Compound	Symmetry	System	Functional	Remark	Result	measured
WC	P63/mmc	-	GGA-PBE	without LO-TO splitting	maximum zone-center phonon frequency (no LO-TO splitting) 692 cm-1	-
WMoS3Se	P3m1	-	rev-vdW-DF2	-	directionally averaged hole effective mass (harmonic mean) 0.795 m_e	-
orthorhombic barium zinc fluoride BaZnF4	Cmc21	+0.5% uniaxial strain parallel to [100]	HSE06@PBE	-	calculated Eg (direct) 7.139 eV	-
SiSn	R3m	-	GGA-PBEsol	-	volume per atom 27 A^3/atom	-
sillimanite (Al2SiO5)	-	(100) in-plane biaxial strain of -1.5%	GGA-PBEsol	-	me* 0.42 m_e	-
tetragonal La3Si2F	P-4m2	-	GGA-PBEsol	-	formation energy -1.1 eV/atom	-
triclinic ordered Hf0.75Zr0.25O2	P1	-	optB88-vdW	doubtful: it includes the strain energy of another functional's geometry	formation energy -3.8 eV/atom	-
trigonal copper indium scandium oxide Cu2InScO4	P-3m1	-	revPBE	-	calculated Eg (direct) 0.952 eV	-
Fe12Pt3Pd	I4/mmm	-	AM05	-	N(E) within ~0.4 eV of EF 1.169 states/eV per atom; spin polarization around the Fermi energy -36.76 %; largest single-site spin moment (m_max) 2.613 Bohr magnetons	-
monoclinic intermetallic Co2Ni11In9	C2/m	-	GGA-PBE	-	a-axis lattice constant 10.53 Å; b lattice parameter 8.420 Å; c 9.078 Å; conventional-cell β 125.2 degrees	-
cubic zinc arsenide Zn3As2	Pn-3m	-	PBE+D3(BJ)	-	calculated VBM–CBM gap 0.0 eV	Zn3As2 (phase not stated): band gap = 0.9 eV
cubic SiO2	P213	-	GGA-PBE	-	calculated VBM–CBM gap 5.6 eV	SiO2 (phase not stated): band gap = 9.0 eV (300 K)